Within PET-MAD-S 1.6 (machine-learned potential), rhombohedral rubidium yttrium indium iodide RbYIn2I6 (R3) is found to have a lowest optical phonon frequency at Γ (imaginary shown as negative) of 24.17 cm^-1.

Within HSE06+D3(BJ), beta-V2O5 (+2.4% biaxial strain in (001), no Poisson relaxation) is found to have a lowest optical phonon frequency at Γ (imaginary shown as negative) of 87.40 cm^-1.

hexagonal thallium silver sulfide TlAgS (P-6m2) was studied in PBEsol, where its lowest optical phonon frequency at Γ (imaginary shown as negative) equals 55.43 cm^-1.

Within rVV10, trigonal hafnium platinum selenide Hf2PtSe6 (P-3m1) (in the unit cell of Hf2PtS6) is found to have a lowest optical phonon frequency at Γ (imaginary shown as negative) of 33.32 cm^-1.

Within r2SCAN, tetragonal Cu-Ag compound CuAg8 (I4/mmm) is found to have a lowest optical phonon frequency at Γ (imaginary shown as negative) of 78.35 cm^-1.

Within PET-OMAD-S (machine-learned potential), hexagonal Ti-Pt-Ag-Al compound Ti2PtAgAl2 (P-6m2) is found to have a lowest optical phonon frequency at Γ (imaginary shown as negative) of 59.83 cm^-1.

chalcopyrite CuGaSe2 was studied in r2SCAN, where its lowest optical phonon frequency at Γ (imaginary shown as negative) equals 65.48 cm^-1.

L12 TaAl3 was studied in HISS+SOC, where its lowest optical phonon frequency at Γ (imaginary shown as negative) equals 205.6 cm^-1.

Within PBEsol, tetragonal scandium silver chromium oxide ScAgCr2O8 (I-4m2) is found to have a lowest optical phonon frequency at Γ (imaginary shown as negative) of 60.77 cm^-1.

HfRu2In (Fm-3m) was studied in LDA, where its lowest optical phonon frequency at Γ (imaginary shown as negative) equals 147.5 cm^-1.

Within PBEsol, trigonal Y-Lu-Zr compound YLuZr (P3m1) is found to have a lowest optical phonon frequency at Γ (imaginary shown as negative) of 46.14 cm^-1, an e-ph resistivity at 300 K (I ∥ ab) of 78.69 μΩ-cm, a 300 K lattice-scattering resistivity along c of 134.6 μΩ-cm, an electron-phonon coupling strength λ of 1.120 and an electron mean free path (EMFP) at 300 K of 1.708 nm.

Within SG4, tetragonal Mg5S4Te (I-4m2) (+1% biaxial strain parallel to (001)) is found to have a lowest optical phonon frequency at Γ (imaginary shown as negative) of 46.96 cm^-1, an average high-frequency dielectric constant of 4.585, a direction-averaged n(0) of 2.141 and a birefringence Δn (n_e − n_o) of -0.002.